Relaxed structures from a DFT study of an ordered monolayer of the alcohol C10H5F17O (R-OH → RO* + ½ H2, R = 1H,1H,2H,2H-perfluorodecyl) on bare W(110)

They can include metastable forms, forms that only their symmetry keeps from distorting, and reference structures, such as a clean host or a free molecule. Many lattices were held, and may come from another functional. Learned potentials proposed many of the starting structures, and made any amorphous part.

A slab (10 C, 17 F, 4 H, 1 O and 16 W atoms), relaxed in rev-vdW-DF2 with the first 8 atoms held:
48
Lattice="-5.4756 0 0 -0.9126 -5.1624 0 0 0 42" pbc="T T F"
W -5.476 -3.872 1
W -2.738 -3.872 1
W -3.65 -1.291 1
W -0.913 -1.291 1
W -4.563 -2.581 3.235
W -1.825 -2.581 3.235
W -2.738 0 3.235
W 0 0 3.235
W -5.471 -3.876 5.5
W -2.734 -3.872 5.496
W -3.642 -1.291 5.475
W -0.898 -1.307 5.488
W -2.671 -0.066 7.644
W -4.514 -2.572 7.708
W -1.88 -2.561 7.682
W -5.421 -0.005 7.7
O -6.024 -3.452 9.1
C -5.864 -3.342 10.547
H -5.102 -2.564 10.718
H -2.167 -2.116 10.652
H -5.486 -4.311 10.91
H -2.414 -3.795 11.23
C -1.705 -2.951 11.211
C -1.42 -2.496 12.629
F -0.536 -1.426 12.604
F -3.203 -0.953 12.737
F -0.818 -3.517 13.329
F -3.588 -3.054 13.375
C -2.681 -2.03 13.416
C -2.431 -1.627 14.911
F -1.511 -0.615 14.919
F -4.211 -0.054 15.07
F -1.921 -2.715 15.556
F -4.612 -2.154 15.697
C -3.694 -1.143 15.706
F -3.382 -4.906 17.199
C -3.393 -0.751 17.201
F -6.071 -4.321 17.403
F -2.875 -1.841 17.837
F -5.571 -1.256 18.03
C -4.637 -0.259 18.019
C -5.232 -5.037 19.506
F -4.31 -4.031 19.52
F -1.517 -3.424 19.801
F -3.815 -0.964 20.154
C -0.98 -4.538 20.341
F -1.015 -0.335 20.426
F -6.024 -4.247 21.589

A slab (10 C, 17 F, 4 H, 1 O and 16 W atoms), relaxed in rev-vdW-DF2 with the first 8 atoms held:
48
Lattice="5.4756 0 0 -1.8252 5.1624 0 0 0 42" pbc="T T F"
W 0.913 1.291 1
W 3.65 1.291 1
W 0 3.872 1
W 2.738 3.872 1
W 0 0 3.235
W 2.738 0 3.235
W -0.913 2.581 3.235
W 1.825 2.581 3.235
W 0.917 1.287 5.498
W 3.659 1.291 5.504
W 0.002 3.863 5.505
W 2.75 3.864 5.466
W 0.989 5.112 7.632
W 1.866 2.552 7.716
W 4.49 2.629 7.696
W -1.777 5.129 7.728
O 0.32 1.731 9.109
H 3.939 0.865 10.594
C 0.348 1.932 10.552
H 0.123 2.998 10.721
H 1.376 1.727 10.888
C 4.816 1.016 11.249
H 5.254 0.03 11.465
F 3.443 2.69 12.214
C 4.338 1.677 12.529
F 2.546 0.168 12.887
F -0.079 2.274 13.185
C 3.648 0.697 13.526
F 2.717 4.859 13.78
F 2.375 2.349 14.661
C 3.198 1.295 14.897
F 0.659 4.18 15.34
F 4.315 1.758 15.526
C 2.423 0.277 15.855
F 1.115 0.649 15.904
C 2.977 0.247 17.319
F 2.364 4.781 17.292
F 3.13 1.529 17.759
F -0.269 3.533 17.782
C 0.222 4.674 18.348
F 1.004 0.341 18.649
F 1.772 3.233 19.454
C 0.945 4.291 19.684
F 3.516 0.189 20.115
F -0.86 2.908 20.441
C -0.016 3.884 20.848
F -0.738 4.939 21.28
F 0.726 3.418 21.877

A slab (10 C, 17 F, 4 H, 1 O and 16 W atoms), relaxed in rev-vdW-DF2 with the first 8 atoms held:
48
Lattice="-5.4756 0 0 -0.9126 -5.1624 0 0 0 42" pbc="T T F"
W -5.476 -3.872 1
W -2.738 -3.872 1
W -3.65 -1.291 1
W -0.913 -1.291 1
W -4.563 -2.581 3.235
W -1.825 -2.581 3.235
W -2.738 0 3.235
W 0 0 3.235
W -5.464 -3.885 5.485
W -2.733 -3.882 5.507
W -3.668 -1.273 5.482
W -0.926 -1.277 5.504
W -4.57 -2.574 7.633
W -1.826 -2.572 7.58
W -3.717 -5.119 7.766
W -5.456 -0.051 7.751
O -1.381 -0.003 9.363
H -1.858 -3.283 10.155
C -2.161 -4.298 10.503
H -4.233 -3.679 10.706
H -1.346 -4.702 11.127
C -3.464 -4.213 11.293
H -2.923 -0.061 11.523
F -2.706 -2.209 12.316
C -3.215 -3.473 12.59
F -5.313 -2.41 12.86
F -2.267 -4.135 13.34
C -4.474 -3.294 13.489
F -5.101 -4.509 13.562
F -3.239 -1.805 14.884
C -4.16 -2.812 14.953
F -0.439 -1.204 15.145
F -3.619 -3.872 15.619
F -0.849 -3.3 15.783
C -5.395 -2.299 15.772
F -4.128 -0.9 17.22
C -5.056 -1.902 17.256
F -1.344 -0.308 17.487
F -4.528 -2.987 17.889
F -1.736 -2.399 18.147
C -0.805 -1.401 18.101
F -5.91 -5.16 19.55
C -0.447 -1 19.574
F -3.109 -4.542 19.897
F -5.403 -2.082 20.223
C -1.646 -0.487 20.436
F -2.592 -1.442 20.562
F -1.177 -0.178 21.667

A slab (10 C, 17 F, 4 H, 1 O and 20 W atoms), relaxed in rev-vdW-DF2 with the first 10 atoms held:
52
Lattice="-6.3882 2.5812 0 -0.9126 -5.1624 0 0 0 42" pbc="T T F"
W -2.738 -3.872 1
W -6.388 -1.291 1
W -3.65 -1.291 1
W -0.913 -1.291 1
W -4.563 1.291 1
W -4.563 -2.581 3.235
W -1.825 -2.581 3.235
W -5.476 0 3.235
W -2.738 0 3.235
W 0 0 3.235
W -2.748 -3.866 5.491
W -6.394 -1.289 5.48
W -3.664 -1.275 5.49
W -0.912 -1.297 5.484
W -4.568 1.297 5.505
W -0.975 -5.099 7.656
W -4.611 -2.573 7.696
W -1.82 -2.55 7.658
W -5.513 -0.009 7.732
W -2.706 -0.036 7.664
O -3.954 0.9 9.128
H -3.508 -3.947 10.638
C -3.638 0.867 10.553
H -5.885 -2.588 10.723
H -3.686 -0.186 10.875
F -6.544 0.448 11.096
C -4.563 1.774 11.367
C -5.701 1.022 12.028
F -1.56 -4.767 12.223
H -4.895 -2.902 12.167
F -2.305 -1.658 12.766
F -5.194 -0.019 12.792
C -0.158 -0.648 12.973
C -1.369 -1.324 13.711
F -6.596 -2.72 13.906
F -2.595 0.665 14.139
F -0.938 -2.464 14.321
F -4.105 -1.677 14.766
C -2.065 -0.415 14.792
C -3.194 -1.133 15.624
F -1.132 0.023 15.682
F -4.488 0.858 15.939
F -2.612 -2.137 16.346
F -6.08 -1.27 16.534
C -3.952 -0.192 16.631
C -5.118 -0.881 17.419
F -3.048 0.287 17.536
F -6.31 1.15 17.929
F -4.642 -1.981 18.072
C -5.813 0.025 18.491
F -6.836 -0.675 19.033
F -4.955 0.367 19.473

A slab (10 C, 17 F, 4 H, 1 O and 20 W atoms), relaxed in rev-vdW-DF2 with the first 10 atoms held:
52
Lattice="-6.3882 2.5812 0 -0.9126 -5.1624 0 0 0 42" pbc="T T F"
W -2.738 -3.872 1
W -6.388 -1.291 1
W -3.65 -1.291 1
W -0.913 -1.291 1
W -4.563 1.291 1
W -4.563 -2.581 3.235
W -1.825 -2.581 3.235
W -5.476 0 3.235
W -2.738 0 3.235
W 0 0 3.235
W -2.719 -3.889 5.499
W -6.387 -1.29 5.476
W -3.648 -1.291 5.483
W -0.915 -1.283 5.489
W -4.581 1.311 5.503
W -4.541 -2.582 7.645
W -1.821 -2.59 7.628
W -5.484 -0.023 7.616
W -2.757 -0.016 7.657
W -0.006 -0.019 7.95
O -6.266 2.431 9.842
H -5.413 0.626 10.41
H -1.535 -2.204 10.541
C -6.04 1.44 10.836
F -2.495 0.062 11.198
C -0.945 -1.755 11.364
H -5.468 1.91 11.653
H -0.676 -2.568 12.057
C -1.826 -0.756 12.091
F -3.781 -2.097 12.187
F -1.064 0.071 12.896
C -2.895 -1.441 13.005
F -4.194 0.551 13.249
F -2.252 -2.367 13.782
F -5.848 -1.471 13.798
C -3.684 -0.495 13.974
C -4.883 -1.184 14.727
F -2.807 -0.006 14.892
F -4.448 -2.349 15.287
F -5.997 0.842 15.268
F -1.238 -4.056 15.743
C -5.533 -0.303 15.856
C -6.711 -0.999 16.633
F -4.579 0.02 16.773
F -1.629 -1.597 16.964
F -6.19 -2.049 17.337
F -3.189 -3.782 17.617
C -1.071 -2.642 17.644
C -2.228 -3.325 18.447
F -6.564 0.425 18.551
F -1.768 -4.35 19.196
F -2.773 -2.397 19.268

A slab (10 C, 17 F, 4 H, 1 O and 20 W atoms), relaxed in rev-vdW-DF2 with the first 10 atoms held:
52
Lattice="-6.3882 2.5812 0 -0.9126 -5.1624 0 0 0 42" pbc="T T F"
W -2.738 -3.872 1
W -6.388 -1.291 1
W -3.65 -1.291 1
W -0.913 -1.291 1
W -4.563 1.291 1
W -4.563 -2.581 3.235
W -1.825 -2.581 3.235
W -5.476 0 3.235
W -2.738 0 3.235
W 0 0 3.235
W -2.727 -3.889 5.491
W -6.38 -1.289 5.477
W -3.639 -1.296 5.494
W -0.909 -1.298 5.502
W -4.56 1.297 5.486
W -7.261 -2.572 7.713
W -4.566 -2.615 7.661
W -1.777 -2.59 7.697
W -5.41 -0.07 7.661
W -2.773 0.041 7.685
O -1.467 -0.895 9.105
H -3.183 -1.975 10.533
C -1.295 -0.893 10.554
H -0.376 -1.468 10.748
H -1.125 0.155 10.852
C -2.498 -1.517 11.273
F -3.784 0.497 11.273
H -2.165 -2.314 11.955
F -5.333 -1.654 12.019
C -3.264 -0.494 12.085
C -4.43 -1.125 12.909
F -2.407 0.133 12.974
F -5.708 0.875 13.156
F -3.895 -2.147 13.647
F -0.971 -3.721 13.737
C -5.195 -0.167 13.887
C -6.392 -0.843 14.659
F -4.306 0.326 14.79
F -5.965 -2.002 15.237
F -1.077 -1.37 15.207
F -2.749 -3.666 15.667
C -0.638 -2.528 15.786
C -1.834 -3.196 16.56
F -6.061 0.347 16.701
F -3.183 -1.239 16.825
F -1.34 -4.246 17.281
C -2.578 -2.229 17.545
F -4.625 -3.49 17.638
C -3.692 -2.9 18.416
F -1.676 -1.667 18.401
F -4.289 -1.935 19.151
F -3.17 -3.821 19.254

A slab (10 C, 17 F, 4 H, 1 O and 24 W atoms), relaxed in rev-vdW-DF2 with the first 12 atoms held:
56
Lattice="5.4756 0 0 -2.7378 7.7436 0 0 0 42" pbc="T T F"
W 0.913 1.291 1
W 3.65 1.291 1
W 0 3.872 1
W 2.738 3.872 1
W -0.913 6.453 1
W 1.825 6.453 1
W 0 0 3.235
W 2.738 0 3.235
W -0.913 2.581 3.235
W 1.825 2.581 3.235
W -1.825 5.162 3.235
W 0.913 5.162 3.235
W 0.918 1.291 5.507
W 3.651 1.289 5.501
W 0.004 3.863 5.496
W 2.748 3.87 5.478
W 1.828 6.442 5.482
W -0.918 6.452 5.488
W 0.942 5.169 7.647
W 1.867 2.542 7.72
W 4.486 2.613 7.689
W -1.809 5.168 7.66
W -2.698 7.739 7.705
W 0.047 7.696 7.656
O 0.278 1.711 9.137
C 0.064 1.536 10.571
H -1.003 3.427 10.58
H 4.738 0.784 10.665
F 1.624 4.049 10.764
H 0.996 1.122 10.99
C -0.377 2.823 11.265
F -0.331 5.753 11.555
C 0.768 3.667 11.783
H 4.469 2.556 12.129
F 2.333 6.15 12.384
C 0.265 4.962 12.502
F 1.535 2.936 12.673
F 3.092 0.211 12.924
C 1.343 5.805 13.265
F -0.691 4.58 13.411
F 0.093 0.624 13.913
C 0.798 7.127 13.923
F 1.874 5.025 14.248
F 3.387 2.233 14.648
F -0.252 6.81 14.732
C 4.599 0.179 14.773
F 0.525 2.749 15.449
C 4.013 1.416 15.547
F 2.426 7.089 15.688
C -0.401 2.265 16.326
F 3.848 4.342 16.282
F 3.095 0.968 16.454
C -0.982 3.492 17.109
F 0.228 1.468 17.238
F 0.054 4.15 17.68
F 3.644 3.092 18.079

A slab (10 C, 17 F, 4 H, 1 O and 24 W atoms), relaxed in rev-vdW-DF2 with the first 12 atoms held:
56
Lattice="5.4756 0 0 -2.7378 7.7436 0 0 0 42" pbc="T T F"
W 0.913 1.291 1
W 3.65 1.291 1
W 0 3.872 1
W 2.738 3.872 1
W -0.913 6.453 1
W 1.825 6.453 1
W 0 0 3.235
W 2.738 0 3.235
W -0.913 2.581 3.235
W 1.825 2.581 3.235
W -1.825 5.162 3.235
W 0.913 5.162 3.235
W 0.909 1.291 5.5
W 3.647 1.292 5.508
W -0.004 3.88 5.485
W 2.743 3.873 5.487
W -0.925 6.454 5.477
W 1.817 6.461 5.496
W 1.78 2.628 7.648
W 0.891 5.162 7.649
W 2.693 0.036 7.714
W 4.528 2.593 7.717
W 3.636 5.166 7.658
W -2.676 7.712 7.689
O 4.245 0.805 9.149
C 4.335 0.503 10.573
F -0.834 3.449 10.719
H 1.231 7.214 10.698
H -0.074 0.534 10.854
H 2.587 1.759 10.867
C 3.499 1.464 11.414
C 4.271 2.704 11.822
F 2.329 4.032 12.16
F -0.897 5.666 12.241
H 3.187 0.949 12.336
F -0.03 2.34 12.459
C 3.473 3.624 12.796
C -1.27 4.906 13.316
F 2.446 6.518 13.493
F 3.128 2.848 13.875
F -0.147 4.53 13.996
C 3.331 5.813 14.266
F -0.399 7.439 14.267
F 0.121 1.059 14.884
F 2.627 5.033 15.132
C -1.292 6.829 15.109
C 0.597 0.196 15.827
F -0.604 6.137 16.061
F 2.593 1.407 16.338
F 0.547 3.222 16.431
F 2.28 7.344 16.456
C 1.405 1.017 16.89
C 0.69 2.307 17.414
F -0.527 2.005 17.918
F 1.654 0.226 17.97
F 1.447 2.846 18.395

A slab (10 C, 17 F, 4 H, 1 O and 24 W atoms), relaxed in rev-vdW-DF2 with the first 12 atoms held:
56
Lattice="0 7.7436 0 -5.4756 0 0 0 0 42" pbc="T T F"
W -4.563 1.291 1
W -1.825 1.291 1
W -2.738 3.872 1
W 0 3.872 1
W -3.65 6.453 1
W -0.913 6.453 1
W -2.738 0 3.235
W 0 0 3.235
W -3.65 2.581 3.235
W -0.913 2.581 3.235
W -4.563 5.162 3.235
W -1.825 5.162 3.235
W -4.557 1.293 5.501
W -1.823 1.291 5.501
W -5.468 3.87 5.476
W -2.727 3.864 5.5
W -3.648 6.443 5.472
W -0.918 6.451 5.488
W -5.419 7.686 7.64
W -3.72 2.611 7.701
W -0.874 2.559 7.71
W -4.535 5.143 7.665
W -1.804 5.187 7.656
W -2.718 7.73 7.696
O -2.399 1.721 9.115
H -0.493 0.607 10.54
H -1.935 7.309 10.47
C -2.377 1.663 10.578
C -1.511 0.469 10.949
H -3.417 1.538 10.919
H -1.976 2.623 10.943
F -5.045 6.504 11.971
F -1.596 5.598 12.143
C -1.393 0.197 12.432
C -0.746 6.537 12.678
F -2.631 0.227 13.035
F -0.61 1.151 13.054
F -4.719 4.228 13.361
F -1.285 3.919 14.184
C -0.438 6.145 14.161
C -0.119 4.611 14.342
F -4.845 6.883 14.581
F -1.517 6.453 14.934
F -3.996 2.191 15.016
C -4.968 4.244 15.736
F -3.732 4.816 15.813
F -0.554 2.101 15.915
C -4.806 2.7 15.993
F -3.046 0.311 16.747
F -0.291 4.772 16.711
C -4.191 2.331 17.388
F -5.103 0.1 17.502
F -2.985 2.95 17.54
C -3.952 0.8 17.62
F -5.038 2.761 18.369
F -3.474 0.633 18.874
